{"compound": "MnCr₂TaO₈", "system": "slab model of the (010) surface, ca. 10 Å thick, in the ordered crystal's own setting", "method": "hybrid DFT (HSE06)", "remark": "not the ground state", "mean density of states in a window of roughly ±0.2 eV centred on EF [states/eV per atom]": 0.064, "spin polarization near the Fermi level [%]": 100, "max. atomic spin moment ms [μ_B]": 3.074}
{"compound": "ZrTi3N4", "space_group": "I4/mmm", "system": "(100) surface, 6.5 Å film", "method": "DFT (r2SCAN)", "mean density of states in a window of roughly ±0.2 eV centred on EF [states/eV per atom]": 0.364}
{"compound": "Y₃Cu₄Zn₂", "space_group": "#12", "system": "(010) facet, 4.3 Å thin film", "method": "DFT (LDA)", "mean density of states in a window of roughly ±0.2 eV centred on EF [states/eV per atom]": 0.802}
{"compound": "Mn₂AgAl₃", "space_group": "#123", "system": "(101) facet, 10.7 Å thin film", "method": "MS-B86bl", "mean density of states in a window of roughly ±0.2 eV centred on EF [states/eV per atom]": 0.487, "spin polarization near the Fermi level [%]": -17.88, "max. atomic spin moment ms [μ_B]": 3.836}
{"compound": "ordered In₀.₅Ga₀.₅Bi", "system": "slab model of the (110) surface, film thickness ~13 Å, plane indexed on the ordered lattice, Sb replacing the outermost Bi atoms", "method": "WC", "remark": "doubtful", "mean density of states in a window of roughly ±0.2 eV centred on EF [states/eV per atom]": 0.415}
{"compound": "Ti₅TaIn₄", "space_group": "#123", "system": "(110) facet, 8.3 Å thin film", "method": "hybrid DFT (HSE06)", "mean density of states in a window of roughly ±0.2 eV centred on EF [states/eV per atom]": 0.928}
{"compound": "Ti₆PtTe₂", "space_group": "#189", "method": "r²SCAN+SOC", "mean density of states in a window of roughly ±0.2 eV centred on EF [states/eV per atom]": 0.639}
{"compound": "Ta₂Co₂Al", "space_group": "#127", "method": "r²SCAN+rVV10", "mean density of states in a window of roughly ±0.2 eV centred on EF [states/eV per atom]": 0.575}
{"compound": "MnCuGa", "space_group": "P63/mmc", "system": "(10-10) surface, 10.6 Å film", "method": "DFT (LDA)", "mean density of states in a window of roughly ±0.2 eV centred on EF [states/eV per atom]": 0.714, "spin polarization near the Fermi level [%]": -46.30, "max. atomic spin moment ms [μ_B]": 3.434}
{"compound": "ordered Zr₀.₅Ti₀.₅PtSi", "space_group": "#26", "system": "(010) facet, 7.4 Å thin film", "method": "hybrid DFT (HSE06)", "mean density of states in a window of roughly ±0.2 eV centred on EF [states/eV per atom]": 0.500}
{"compound": "WTiC₂", "space_group": "#157", "system": "(10-10) facet, 5.9 Å thin film", "method": "DFT (r2SCAN)", "mean density of states in a window of roughly ±0.2 eV centred on EF [states/eV per atom]": 0.612}
{"compound": "Fe₂CoPdNi₂", "system": "slab model of the (100) surface, ca. 11 Å thick, in the ordered crystal's own setting", "method": "HSE12s", "mean density of states in a window of roughly ±0.2 eV centred on EF [states/eV per atom]": 0.307, "spin polarization near the Fermi level [%]": -21.91, "max. atomic spin moment ms [μ_B]": 3.514}
{"compound": "SrAuBi", "space_group": "#216", "method": "hybrid DFT (HSE06)", "mean density of states in a window of roughly ±0.2 eV centred on EF [states/eV per atom]": 0.033}
{"compound": "Pd2Al", "system": "(001) film, about 15 Å thick, with Ag for the outermost Pd", "method": "DFT (r2SCAN)", "remark": "doubtful", "mean density of states in a window of roughly ±0.2 eV centred on EF [states/eV per atom]": 0.345}
{"compound": "Pt₂NiIn₄", "space_group": "#166", "system": "(10-11) facet, 7.2 Å thin film", "method": "BEEF-vdW", "mean density of states in a window of roughly ±0.2 eV centred on EF [states/eV per atom]": 0.531}
{"compound": "MgYAl", "space_group": "#189", "system": "(10-10) facet, 12.6 Å thin film", "method": "DFT-PBEsol", "mean density of states in a window of roughly ±0.2 eV centred on EF [states/eV per atom]": 0.775}